Simulation summary

Compound & Symmetry & System & Method & Result \\
\hline
Ge$_{5}$Si$_{2}$C & Cmm2 & under 12 GPa pressure & HSE06 & lowest optical phonon at the zone centre (negative if imaginary) 79.41 cm⁻¹ \\
TaPd & P4/nmm & - & r2SCAN & lowest optical phonon at the zone centre (negative if imaginary) 132.8 cm⁻¹ \\
Mn$_{2}$AuGe & P4/mmm & - & r2SCAN & lowest optical phonon at the zone centre (negative if imaginary) 82.46 cm⁻¹ \\
VSe2 & Pbca & on the lattice of HfSe2 & r2SCAN & lowest optical phonon at the zone centre (negative if imaginary) 41.19 cm⁻¹ \\
Ti3TaNb2W3Al3 & Imm2 & +2% biaxial strain in the (001) plane & PBEsol & lowest optical phonon at the zone centre (negative if imaginary) 67.17 cm⁻¹ \\
BaNbNO$_{2}$ & P4mm & - & PBEsol & lowest optical phonon at the zone centre (negative if imaginary) 133.4 cm⁻¹; mean lattice thermal conductivity at 300 K 8.506 W/(m K); lattice thermal conductivity across the c axis at 300 K 9.773 W/(m K); lattice thermal conductivity along the c axis at 300 K 5.972 W/(m K); mean lattice thermal conductivity at 300 K with a single isotope of each element 8.534 W/(m K) \\
K$_{2}$Li$_{2}$SeTe & P4mm & +1.2% axial strain in the [110] direction & HISS & lowest optical phonon at the zone centre (negative if imaginary) 80.30 cm⁻¹ \\
LaCu$_{2}$Al$_{3}$ & P6/mmm & - & r2SCAN & lowest optical phonon at the zone centre (negative if imaginary) 101.3 cm⁻¹ \\